Calculated properties

Task: estimate the r2SCAN+rVV10 result for orthorhombic yttrium orthoaluminate.
Answer: electron effective mass for density of states calculations 3.42 m0, hole density-of-states effective mass 3.32 m0, minimum interband spacing to the next-higher band over near-edge electron states 0.10 eV, smallest principal value of the conduction-band effective mass tensor 1.10 m0, m*$_e$ along the heaviest axis 4.33 m0 and energy of the lowest opposite-spin conduction state above the conduction band minimum 0.00 eV

Task: estimate the r²SCAN result for BiScTe3 (R3m).
Answer: electron effective mass for density of states calculations 2.34 m0, hole density-of-states effective mass 0.28 m0, r²SCAN mean hole effective mass m$_h$* 0.29 m0, minimum interband spacing to the next-higher band over near-edge electron states 0.53 eV, smallest principal value of the conduction-band effective mass tensor 0.79 m0 and m*$_e$ along the heaviest axis 0.99 m0

Q: What does r²SCAN give for TiGeTe4 (Cmc21)?
A: The electron effective mass for density of states calculations is 0.92 m0, the hole density-of-states effective mass is 0.77 m0, the r²SCAN mean hole effective mass m$_h$* is 0.62 m0, the minimum interband spacing to the next-higher band over near-edge electron states is 0.00 eV, the smallest principal value of the conduction-band effective mass tensor is 0.37 m0 and the m*$_e$ along the heaviest axis is 0.70 m0.

Q: What does r2SCAN+rVV10, without spin-orbit coupling, at 300 K give for NaTlS$_3$ (Cmc2$_1$)?
A: The electron effective mass for density of states calculations is 1.65 m0 and the hole density-of-states effective mass is 2.33 m0.

Task: estimate the r2SCAN+rVV10 result for Ca4ZnO5 (R-3m).
Answer: electron effective mass for density of states calculations 0.69 m0, hole density-of-states effective mass 3.65 m0, minimum interband spacing to the next-higher band over near-edge electron states 1.84 eV, smallest principal value of the conduction-band effective mass tensor 0.52 m0, m*$_e$ along the heaviest axis 1.73 m0 and energy of the lowest opposite-spin conduction state above the conduction band minimum 0.00 eV

Q: What does r²SCAN give for NaTlO$_2$ (R-3m)?
A: The electron effective mass for density of states calculations is 0.26 m0, the hole density-of-states effective mass is 5.51 m0, the r²SCAN mean hole effective mass m$_h$* is 2.82 m0, the minimum interband spacing to the next-higher band over near-edge electron states is 4.70 eV, the smallest principal value of the conduction-band effective mass tensor is 0.26 m0 and the m*$_e$ along the heaviest axis is 0.29 m0.

Q: What does r2SCAN+rVV10 give for AgMo2SbO8 (C2/m)?
A: The electron effective mass for density of states calculations is 8.46 m0, the hole density-of-states effective mass is 2.50 m0, the minimum interband spacing to the next-higher band over near-edge electron states is 0.10 eV, the smallest principal value of the conduction-band effective mass tensor is 3.86 m0, the m*$_e$ along the heaviest axis is 9.92 m0 and the energy of the lowest opposite-spin conduction state above the conduction band minimum is 0.00 eV.

Task: estimate the r²SCAN result for BWO (Bi$_2$WO$_6$) (C2/m).
Answer: electron effective mass for density of states calculations 2.97 m0, hole density-of-states effective mass 5.53 m0, minimum interband spacing to the next-higher band over near-edge electron states 0.03 eV, smallest principal value of the conduction-band effective mass tensor 1.27 m0, m*$_e$ along the heaviest axis 8.35 m0 and energy of the lowest opposite-spin conduction state above the conduction band minimum 0.00 eV

Q: What does r2SCAN+rVV10 give for GaCrTeO$_6$ (P4$_2$nm)?
A: The electron effective mass for density of states calculations is 0.78 m0, the hole density-of-states effective mass is 6.90 m0, the minimum interband spacing to the next-higher band over near-edge electron states is 0.75 eV, the smallest principal value of the conduction-band effective mass tensor is 0.71 m0, the m*$_e$ along the heaviest axis is 0.88 m0 and the energy of the lowest opposite-spin conduction state above the conduction band minimum is 0.00 eV.

Task: estimate the a calculation of effective masses (r2SCAN on HSE06's structure, without spin-orbit coupling) result for Zn4SeS3 (R3m).
Answer: electron effective mass for density of states calculations 0.18 m0, hole density-of-states effective mass 2.12 m0, direction-averaged hole mass 0.92 m0, minimum interband spacing to the next-higher band over near-edge electron states 1.02 eV, smallest principal value of the conduction-band effective mass tensor 0.19 m0 and m*$_e$ along the heaviest axis 0.19 m0

Task: estimate the r²SCAN result for Zn3WN4 (Pmn21).
Answer: electron effective mass for density of states calculations 1.39 m0, hole density-of-states effective mass 1.46 m0, minimum interband spacing to the next-higher band over near-edge electron states 0.00 eV, smallest principal value of the conduction-band effective mass tensor 1.00 m0, m*$_e$ along the heaviest axis 1.46 m0 and energy of the lowest opposite-spin conduction state above the conduction band minimum 0.00 eV

Q: What does r2SCAN+rVV10 give for Sm$_3$SbO$_3$ (C2/m)?
A: The electron effective mass for density of states calculations is 3.57 m0, the hole density-of-states effective mass is 1.51 m0, the minimum interband spacing to the next-higher band over near-edge electron states is 0.18 eV, the smallest principal value of the conduction-band effective mass tensor is 1.35 m0, the m*$_e$ along the heaviest axis is 4.95 m0 and the energy of the lowest opposite-spin conduction state above the conduction band minimum is 0.00 eV.